With B2GP-PLYP-D3(BJ)//ωB97X-D3(BJ), we obtain for the gas-phase dissociative electron attachment e⁻ + MgCl(OiPr) → Mg(OiPr) + Cl⁻ (remark: not checked against measurements) a 0 K thermochemical limit for the reaction of 1.20 eV.

Calculations on the gas-phase dissociative ionization e⁻ + InCl2(dmp) → InCl2 + dmp⁺ (rearranged) + 2 e⁻ (dmp: 3-dimethylaminopropyl) with PBE0-D3(BJ)//ωB97X-D3(BJ) (remark: not checked against measurements) yield a 0 K thermochemical limit for the reaction of 8.43 eV.

With r2SCAN-D4//ωB97X-D3(BJ), we obtain for the gas-phase dissociative ionization e⁻ + GaH(NMe3) → GaH + NMe3⁺ + 2 e⁻ (remark: not checked against measurements) a 0 K thermochemical limit for the reaction of 8.13 eV.

With ωB97M-V//ωB97X-D3(BJ), we obtain for electron-impact cracking of HCNH gas to HNC⁺ + H + 2e⁻ (parent molecule: iminomethyl radical) (remark: not checked against measurements) a 0 K thermochemical limit for the reaction of 13.51 eV.

With PBE0-D3(BJ)//ωB97X-D3(BJ), we obtain for the gas-phase ion-pair formation e⁻ + PH2(NMe2) → PH2⁻ + NMe2⁺ + e⁻ (remark: not checked against measurements; a ground state's spin is unsure; the ion is taken intact, though it has a lower isomer) a 0 K thermochemical limit for the reaction of 10.21 eV.

With ωB97M-V//ωB97X-D3(BJ), we obtain for the gas-phase dissociative ionization e⁻ + SiCpH3 → SiH3⁺ + Cp + 2 e⁻ (remark: not checked against measurements) a 0 K thermochemical limit for the reaction of 10.98 eV.

Calculations on e + In(AsH3) → AsH3+ + In- + e (ion-pair production, gas phase) with ωB97M-V//ωB97X-D3(BJ) (remark: not checked against measurements; an atom's spin-orbit lowering may be too small) yield a 0 K thermochemical limit for the reaction of 9.44 eV.

With PBE0-D3(BJ)//ωB97X-D3(BJ), we obtain for the gas-phase dissociative ionization e⁻ + GeH(OMe)2 → GeH(OMe)⁺ + OCH3 + 2 e⁻ (remark: not checked against measurements) a 0 K thermochemical limit for the reaction of 10.74 eV.

With B2GP-PLYP-D3(BJ)//ωB97X-D3(BJ), we obtain for AlH⁻ formation through loss of neutral CF3 in DEA to gaseous AlH(CF3) (remark: not checked against measurements) a 0 K thermochemical limit for the reaction of 1.76 eV.

Calculations on the gas-phase dissociative electron attachment e⁻ + PtBr(CO) → Pt(CO) + Br⁻ with PBE0-D3(BJ)//ωB97X-D3(BJ) (remark: not checked against measurements; includes a large, rough spin-orbit shift) yield a 0 K thermochemical limit for the reaction of -0.53 eV.

With r2SCAN-D4//ωB97X-D3(BJ), we obtain for the gas-phase ion-pair process e + Ge2H6 → GeH3⁺ + GeH3⁻ + e (remark: not checked against measurements) a 0 K thermochemical limit for the reaction of 9.41 eV.

Calculations on the gas-phase dissociative ionization e⁻ + CdH2 → CdH + H⁺ + 2 e⁻ with CCSD(T)//ωB97X-D3(BJ) (remark: not checked against measurements) yield a 0 K thermochemical limit for the reaction of 16.63 eV.

With PBE0-D3(BJ)//ωB97X-D3(BJ), we obtain for electron-impact cracking of NO2 gas to NO⁺ + O + 2e⁻ (remark: not checked against measurements) a 0 K thermochemical limit for the reaction of 12.94 eV.

Calculations on the gas-phase ion-pair formation e⁻ + InMe2(acac) → InMe2⁺ + acac⁻ + e⁻ (acac: acetylacetonato) with r2SCAN-D4//ωB97X-D3(BJ) (remark: not checked against measurements) yield a 0 K thermochemical limit for the reaction of 7.20 eV.

Calculations on the dissociative attachment of a free electron to CrF4 (gas phase, products CrF3⁻ and F) with PBE0-D3(BJ)//ωB97X-D3(BJ) (remark: not checked against measurements) yield a 0 K thermochemical limit for the reaction of 1.41 eV.

Calculations on the dissociation of an isolated GeBrI2 molecule into GeBrI and I⁻ upon capture of a free electron with CCSD(T)//ωB97X-D3(BJ) (remark: not checked against measurements) yield a 0 K thermochemical limit for the reaction of -2.03 eV.